{"compound": "amorphous InGaZnO4 of low density (4.75 g/cm³)", "system": "O atom (neighbours Ga at 1.87 Å (which has 4 O), Ga at 1.89 Å (4 O), In at 2.13 Å (5 O)), defect-free, quenched sample 6, rearranged to a lower form, 1 eV broadening, energy scale calibrated to ZnO's measured peak", "method": "r²SCAN with a full core hole", "remark": "not checked against measurements; a learned potential made the glass", "O K-edge absorption cross section at the 1st of 2 peaks [Mb]": 1.18, "O K-edge XAS peak cross-section (peak 2 of 2) [Mb]": 0.47}
{"compound": "non-crystalline In-Ga oxide of metal composition In:Ga = 1:2", "system": "O atom (of a hydroxyl; neighbours Ga at 1.87 Å (which has 4 O), In at 2.17 Å (6 O); H at 1.016 Å; 1.02 Å from the defect) at interstitial H (charge +1; as a hydroxyl; nearest metals Ga at 2.3 Å, In at 2.5 Å, Ga at 2.7 Å, Ga at 2.8 Å and In at 3.1 Å), 1 eV line broadening, absolute energy scale set by the measured peak of ZnO", "method": "r²SCAN with a full core hole", "remark": "not checked against measurements; a learned potential made the glass", "O K-edge absorption cross section at the 1st of 2 peaks [Mb]": 0.75, "O K-edge XAS peak cross-section (peak 2 of 2) [Mb]": 1.54}
{"compound": "non-crystalline In-Zn oxide of metal composition In:Zn = 1:5", "system": "O atom (neighbours Zn at 1.88 Å (which has 4 O), Zn at 1.90 Å (4 O), Zn at 1.94 Å (4 O)), non-defective cell, melt-quench realization 6, spectrum broadened by 1 eV, photon energies calibrated using the experimental ZnO peak", "method": "r²SCAN with a full core hole", "remark": "not checked against measurements; a learned potential made the glass", "O K-edge absorption cross section at the 1st of 3 peaks [Mb]": 0.97, "O K-edge XAS peak cross-section (peak 2 of 3) [Mb]": 0.59, "O K-edge XANES peak cross-section (peak 3 of 3) [Mb]": 0.57}
{"compound": "non-crystalline Ga-Zn oxide of metal composition Ga:Zn = 1:1", "system": "O atom (neighbours Ga at 1.84 Å (which has 4 O), Ga at 1.86 Å (4 O), Zn at 2.02 Å (4 O)), non-defective cell, melt-quench realization 2, spectrum broadened by 1 eV, photon energies calibrated using the experimental ZnO peak", "method": "r²SCAN with half a core hole", "remark": "not checked against measurements; a learned potential made the glass", "O K-edge absorption cross section at the 1st of 3 peaks [Mb]": 1.27, "O K-edge XAS peak cross-section (peak 2 of 3) [Mb]": 1.12, "O K-edge XANES peak cross-section (peak 3 of 3) [Mb]": 0.42}
{"compound": "non-crystalline In-Zn oxide of metal composition In:Zn = 1:3", "system": "O atom (neighbours Zn at 1.88 Å (which has 4 O), Zn at 1.95 Å (4 O), Zn at 1.96 Å (4 O)), non-defective cell, melt-quench realization 5, spectrum broadened by 1 eV, photon energies calibrated using the experimental ZnO peak", "method": "LAK with a full core hole on r²SCAN geometries", "remark": "not checked against measurements; a learned potential made the glass", "O K-edge absorption cross section at the 1st of 3 peaks [Mb]": 1.07, "O K-edge XAS peak cross-section (peak 2 of 3) [Mb]": 0.46, "O K-edge XANES peak cross-section (peak 3 of 3) [Mb]": 0.47}
{"compound": "non-crystalline In-Zn oxide of metal composition In:Zn = 1:2", "system": "O atom (neighbours Zn at 1.93 Å (which has 4 O), Zn at 1.98 Å (4 O), In at 2.02 Å (5 O), Zn at 2.18 Å (5 O)), non-defective cell, melt-quench realization 5, spectrum broadened by 1 eV, photon energies calibrated using the experimental ZnO peak", "method": "LAK with a full core hole on r²SCAN geometries", "remark": "not checked against measurements; a learned potential made the glass", "O K-edge absorption cross section at the 1st of 2 peaks [Mb]": 0.92, "O K-edge XAS peak cross-section (peak 2 of 2) [Mb]": 0.77}
{"compound": "non-crystalline Ga-Zn oxide of metal composition Ga:Zn = 2:1", "system": "O atom (neighbours Ga at 1.83 Å (which has 4 O), Ga at 1.84 Å (4 O), Zn at 2.02 Å (4 O)), non-defective cell, melt-quench realization 7, spectrum broadened by 1 eV, photon energies calibrated using the experimental ZnO peak", "method": "LAK with a full core hole on r²SCAN geometries", "remark": "not checked against measurements; a learned potential made the glass", "O K-edge XAS cross section at the maximum of the sole peak [Mb]": 1.21}
{"compound": "amorphous In-Ga-Zn-O (In:Ga:Zn = 3:1:1)", "system": "O atom (neighbours Zn at 1.84 Å (which has 3 O), Zn at 1.89 Å (4 O), In at 2.07 Å (5 O); 2.65 Å from the defect) at an O vacancy (charge 0; the missing O was bonded to 3 In and 1 Zn; nearest metals In at 1.8 Å, In at 2.1 Å, Zn at 2.4 Å, In at 2.4 Å and Ga at 2.9 Å), 1 eV line broadening, absolute energy scale set by the measured peak of ZnO", "method": "r²SCAN with a full core hole", "remark": "not checked against measurements; a learned potential made the glass", "O K-edge absorption cross section at the 1st of 4 peaks [Mb]": 0.92, "O K-edge XAS peak cross-section (peak 2 of 4) [Mb]": 1.00, "O K-edge XANES peak cross-section (peak 3 of 4) [Mb]": 0.35, "peak absorption cross section σ_peak at the oxygen K edge (4th peak out of 4) [Mb]": 0.61}
{"compound": "amorphous In-Ga-Zn oxide (In:Ga:Zn = 3:2:1)", "system": "O atom (of a hydroxyl; neighbours Zn at 1.97 Å (which has 5 O), Zn at 2.16 Å (4 O), In at 2.22 Å (6 O); H at 0.984 Å; 0.98 Å from the defect) at interstitial H (charge +1; as a hydroxyl; nearest metals Zn at 2.4 Å, In at 2.5 Å, Zn at 2.5 Å, Ga at 2.6 Å and Zn at 2.7 Å), 1 eV broadening, energy scale calibrated to ZnO's measured peak", "method": "r²SCAN with a full core hole", "remark": "not checked against measurements; a learned potential made the glass", "O K-edge XAS cross section at the maximum of the sole peak [Mb]": 1.62}
{"compound": "non-crystalline Ga-Zn oxide of metal composition Ga:Zn = 5:1", "system": "O atom (neighbours Ga at 1.82 Å (which has 4 O), Ga at 1.85 Å (4 O), Zn at 2.08 Å (4 O)), non-defective cell, melt-quench realization 7, spectrum broadened by 1 eV, photon energies calibrated using the experimental ZnO peak", "method": "r²SCAN with a full core hole", "remark": "not checked against measurements; a learned potential made the glass", "O K-edge absorption cross section at the 1st of 4 peaks [Mb]": 1.35, "O K-edge XAS peak cross-section (peak 2 of 4) [Mb]": 1.14, "O K-edge XANES peak cross-section (peak 3 of 4) [Mb]": 0.53, "peak absorption cross section σ_peak at the oxygen K edge (4th peak out of 4) [Mb]": 0.35}
{"compound": "amorphous In-Zn oxide (In:Zn = 2:1)", "system": "O atom (neighbours Zn at 1.92 Å (which has 4 O), Zn at 1.93 Å (4 O), Zn at 1.95 Å (4 O), Zn at 1.99 Å (4 O)), defect-free, quenched sample 3, 1 eV broadening, energy scale calibrated to ZnO's measured peak", "method": "LAK with a full core hole on r²SCAN geometries", "remark": "not checked against measurements; a learned potential made the glass", "O K-edge XAS cross section at the maximum of the sole peak [Mb]": 1.41}
{"compound": "amorphous In-Ga-Zn-O (In:Ga:Zn = 3:1:2)", "system": "O atom (of a hydroxyl; neighbours Zn at 2.00 Å (which has 4 O), In at 2.21 Å (5 O), In at 2.27 Å (6 O); H at 0.971 Å; 0.97 Å from the defect) at interstitial H (charge +1; as a hydroxyl; nearest metals Zn at 2.2 Å, Ga at 2.5 Å, In at 2.6 Å, In at 2.9 Å and In at 2.9 Å), 1 eV line broadening, absolute energy scale set by the measured peak of ZnO", "method": "r²SCAN with half a core hole", "remark": "not checked against measurements; a learned potential made the glass", "O K-edge absorption cross section at the 1st of 2 peaks [Mb]": 1.28, "O K-edge XAS peak cross-section (peak 2 of 2) [Mb]": 0.96}
{"compound": "non-crystalline In-Ga oxide of metal composition In:Ga = 2:1", "system": "O atom (neighbours Ga at 1.82 Å (which has 4 O), In at 2.06 Å (6 O), In at 2.06 Å (6 O)), non-defective cell, melt-quench realization 7, spectrum broadened by 1 eV, photon energies calibrated using the experimental ZnO peak", "method": "r²SCAN with a full core hole", "remark": "not checked against measurements; a learned potential made the glass", "O K-edge absorption cross section at the 1st of 4 peaks [Mb]": 0.70, "O K-edge XAS peak cross-section (peak 2 of 4) [Mb]": 0.66, "O K-edge XANES peak cross-section (peak 3 of 4) [Mb]": 0.77, "peak absorption cross section σ_peak at the oxygen K edge (4th peak out of 4) [Mb]": 0.44}